Q: What does HISS give for monoclinic Sr₂PtZn(100) in P2₁/m (thickness t = 11.5 Å)?
A: The calculated E_g is 0.00 eV.

Q: What does MS-PBEl give for orthorhombic YB₂C in Pbam?
A: The electronic DOS in a window of about ±0.4 eV centered on the Fermi energy is 0.195 states/eV per atom.

Q: What does PBEsol+U give for trigonal ZnBi₂O₆ in P3̄1m?
A: The electronic DOS in a window of about ±0.2 eV centered on the Fermi energy is 0.317 states/eV per atom.

Q: What does r2SCAN give for S substituting for C in tetragonal YC2 in I4/mmm (6.25% S)?
A: The lattice parameter along the a axis is 3.689 angstrom, the cell length c is 6.291 angstrom, the average nearest-neighbor distance at the doped site is 1.711 angstrom and the relative change in volume per atom is 2.473 %.